DFT results

C18H18BNO (P-1, triclinic) was studied in r²SCAN+rVV10, where its electron density of states mass equals 4.6 m_e, its effective density of conduction states at 300 K equals 2.5e+20 per cm³, its distance to the next conduction band equals 0.10 eV, its hole mass equals 18 m_e, its hole density of states mass equals 9.9 m_e and its effective density of valence states at 300 K equals 7.9e+20 per cm³.

Within DFT (r2SCAN), cubic perovskite RbPdF3 is found to have a field gradient Vzz (Rb) of 0.00 ×10²¹ V/m², a field gradient Vzz (Pd) of 0.00 ×10²¹ V/m², a field gradient Vzz (F) of 14.9 ×10²¹ V/m² and a field gradient's asymmetry (F) of 0.00.